First-principles data

crystal  system  functional  remark  result
W(110) surface covered by half a monolayer of oxygen on triply coordinated sites in a (2×1) pattern  MoOCl4 adsorbed, lateral cell area: 1.13 nm²  transition-state theory on rev-vdW-DF2//r²SCAN+rVV10  not checked against measurements; a structure isn't fully relaxed; includes a rearrangement of the surface  molecular desorption activation energy from the local Arrhenius slope at 250 °C 2.36 eV; decadic logarithm of the molecular desorption rate constant in s⁻¹ at 150 °C -9.6; decadic logarithm of the molecular desorption rate constant in s⁻¹ at 250 °C -4.2; decadic logarithm of the molecular desorption rate constant in s⁻¹ at 350 °C -0.5; decadic logarithm of the molecular desorption rate constant in s⁻¹ at 450 °C 2.1
bare TiN(100)  reaction InMe3 → InMe2* + Me* (InMe3 = trimethylindium) at a full inhibitor layer of butanethiol (bound by BuSH → C4H9S* + ½ H2; 5.6 per nm²), less one molecule per cell,, 1.78 nm² cell, gas at 10 Pa  transition-state theory on rev-vdW-DF2//r²SCAN+rVV10  not checked against measurements; from a constrained structure, not a true saddle; its electronic state is in doubt; the inhibitors move aside, over an unknown barrier; the reference layer relaxed to a lower form; the top may be a constrained point on the way into the layer; with estimated vibrations  log10 of the rate constant from the adsorbed state in s⁻¹ at 250 °C 0.8
OH-terminated amorphous SiO₂ (4.1 OH nm⁻²)  reaction O-H* + Mo(MeCp)(CO)2(NO) → O-Mo(CO)2(NO)* + MeCpH (Mo(MeCp)(CO)2(NO) = dicarbonyl(methylcyclopentadienyl)(nitrosyl)molybdenum) at a full inhibitor layer of acetic acid (bound by AcOH + OH* → C2H3O2* + H2O; 3.4 per nm²), surface cell area 1.45 nm², p = 10 Pa  transition-state theory on optB88-vdW//r²SCAN+rVV10  not checked against measurements; one patch of a glass that a learned potential made; the slab has a lower form; with estimated vibrations  common logarithm of the net per-site reaction rate in s⁻¹ at 150 °C, competition from other reactions ignored -20.3; common logarithm of the net per-site reaction rate in s⁻¹ at 250 °C, competition from other reactions ignored -16.6; common logarithm of the net per-site reaction rate in s⁻¹ at 350 °C, competition from other reactions ignored -14.1
amorphous HfO2 with 6.7 OH per nm²  reaction O-H* + Mo(NMe2)4 → O-Mo(NMe2)3* + HNMe2 (Mo(NMe2)4 = tetrakis(dimethylamido)molybdenum), 1.19 nm² cell  ωB97M-V//r²SCAN+rVV10  not checked against measurements; one patch of a glass that a learned potential made; the path was followed in a higher electronic state  ΔEr for forming the adsorbed products from the non-interacting reactants -2.30 eV; desorption energy of the gaseous by-product 0.96 eV